First-principles data

Formula & Space group & Case & Theory & Remark & Result \\
\hline
ordered Ba0.5Sr0.5ZrO3 & Fm-3m, #225 & in the BaSrTi2O6 lattice & DFT-PBEsol & - & mean nearest-neighbour (NN) spacing 2.135 Å; average nearest-neighbor distance at the 6-coordinate Zr site 1.971 Å \\
indium monoselenide (InSe) & I4/mcm, #140 & in the InTe lattice & DFT-PBE & - & mean nearest-neighbour (NN) spacing 2.913 Å; average nearest-neighbor distance at the 2-coordinate Se site 2.678 Å \\
Ge2BiSb3Te8 & Pm, #6 & strained +4.5% in shear between [100] and [010] & DFT (r2SCAN) & - & mean nearest-neighbour (NN) spacing 2.849 Å; min. Te–1NN distance 2.710 Å; first-shell Te bond distance (max.) 3.887 Å \\
intermetallic MnCo3PbGa3 & R3, #146 & +2% biaxial strain parallel to (0001), zero out-of-plane strain & DFT-PBEsol & - & mean nearest-neighbour (NN) spacing 2.459 Å; min. Pb–1NN distance 2.625 Å; first-shell Pb bond distance (max.) 3.183 Å \\
ordered SnS0.5Se0.5 & - & 2D sheet, uniaxial ε = -1.2% along the shortest lattice translation & DFT-PBE & - & mean nearest-neighbour (NN) spacing 2.649 Å; out-of-plane distance between the outermost atoms 2.764 Å; min. S–1NN distance 2.590 Å; first-shell S bond distance (max.) 2.590 Å; transverse in-plane strain ε_trans 0.635 % \\
ordered Al0.25Ga0.75Bi & P-43m, #215 & in the AlGa3Sb4 lattice & DFT-PBEsol & - & mean nearest-neighbour (NN) spacing 2.652 Å; average nearest-neighbor distance at the 4-coordinate Bi site 2.653 Å \\
Cu2TlSe2 & I4/mmm & +2.4% biaxial strain in the (100) plane, other dimensions held & DFT-PBEsol & - & mean nearest-neighbour (NN) spacing 2.639 Å; min. Tl–1NN distance 3.417 Å; first-shell Tl bond distance (max.) 3.417 Å \\
Ta2NbW2C5 (tantalum niobium tungsten carbide) & C2/m, #12 & +1.5% [001] uniaxial strain, lateral dimensions fixed & DFT (r2SCAN) & - & mean nearest-neighbour (NN) spacing 2.187 Å; min. W–1NN distance 2.145 Å; first-shell W bond distance (max.) 2.342 Å \\
ordered PdGe0.5Si0.5 & Pmc2_1, #26 & strained +1.8% in shear between [001] and [100] & DFT-PBEsol & - & mean nearest-neighbour (NN) spacing 2.452 Å; min. Pd–1NN distance 2.420 Å; first-shell Pd bond distance (max.) 2.923 Å \\
Li3BaGaTe4 & P-43m & on the lattice of Li3SrGaTe4 & DFT-PBEsol & - & mean nearest-neighbour (NN) spacing 2.745 Å; average nearest-neighbor distance at the 10-coordinate Ba site 3.183 Å \\
MgSnSeTe & P4/mmm, #123 & +1.5% [110] uniaxial strain, lateral dimensions fixed & DFT-PBE & - & mean nearest-neighbour (NN) spacing 2.988 Å; min. Mg–1NN distance 2.988 Å; first-shell Mg bond distance (max.) 3.053 Å \\
intermetallic TiCoBi & F-43m, #216 & in the ZrCoBi lattice & DFT (r2SCAN) & doubtful & mean nearest-neighbour (NN) spacing 2.678 Å; average nearest-neighbor distance at the 4-coordinate Ti site 2.678 Å \\
Ba2TiNbO6 & P4/mmm & on the lattice of Pb2TiNbO6 & DFT-PBE & - & mean nearest-neighbour (NN) spacing 2.170 Å; average nearest-neighbor distance at the 12-coordinate Ba site 2.850 Å \\
PtNi3GeSi3 & Pm, #6 & +4.5% biaxial strain parallel to (010), zero out-of-plane strain & DFT-PBEsol & - & mean nearest-neighbour (NN) spacing 2.374 Å; min. Ge–1NN distance 2.371 Å; first-shell Ge bond distance (max.) 2.561 Å \\
intermetallic Mg3Li2Au & P-3m1, #164 & +1.5% biaxial strain parallel to (10-10), zero out-of-plane strain & DFT-PBEsol & - & mean nearest-neighbour (NN) spacing 2.800 Å; min. Li–1NN distance 2.771 Å; first-shell Li bond distance (max.) 3.450 Å \\
Ba2SrWO6 (barium strontium tungsten oxide) & R-3, #148 & +1% [0001] uniaxial strain, lateral dimensions fixed & DFT (r2SCAN) & - & mean nearest-neighbour (NN) spacing 2.143 Å; min. Ba–1NN distance 2.706 Å; first-shell Ba bond distance (max.) 3.140 Å \\
YGaAlN3 (yttrium gallium aluminum nitride) & Cm, #8 & strained +3% in shear between [001] and [100] & DFT-PBEsol & - & mean nearest-neighbour (NN) spacing 1.965 Å; min. Al–1NN distance 1.884 Å; first-shell Al bond distance (max.) 1.940 Å \\
NaNbO3 & R3m & - & DFT-PBEsol & doubtful & mean nearest-neighbour (NN) spacing 2.004 Å \\
Ta4OsFe2Ir & R-3m & -3.6% uniaxial strain along [0001], other dimensions held & DFT-PBEsol & - & mean nearest-neighbour (NN) spacing 2.591 Å; min. Os–1NN distance 2.596 Å; first-shell Os bond distance (max.) 2.677 Å \\
Sc5Si3 & P63/mcm & on the lattice of Sc5Ge3 & DFT-PBE & - & mean nearest-neighbour (NN) spacing 2.775 Å; average nearest-neighbor distance at the 11-coordinate Si site 3.000 Å \\
rutile hafnium oxide & P4_2/mnm, #136 & in the NbO2 lattice & DFT-PBE & - & mean nearest-neighbour (NN) spacing 2.032 Å; average nearest-neighbor distance at the 6-coordinate Hf site 2.052 Å \\
intermetallic CoRu & P4/nmm, #129 & in the CoFe lattice & DFT-PBEsol & - & mean nearest-neighbour (NN) spacing 2.418 Å; average nearest-neighbor distance at the 12-coordinate Ru site 2.524 Å \\
pyrite-type CdSe2 & Pa-3 & +2% biaxial strain in the (001) plane, other dimensions held & DFT-PBEsol & - & mean nearest-neighbour (NN) spacing 2.527 Å; min. Se–1NN distance 2.389 Å; first-shell Se bond distance (max.) 2.389 Å \\
silica (SiO2) & Ima2, #46 & +2% [100] uniaxial strain, lateral dimensions fixed & DFT-PBEsol & - & mean nearest-neighbour (NN) spacing 1.619 Å; min. O–1NN distance 1.613 Å; first-shell O bond distance (max.) 1.629 Å \\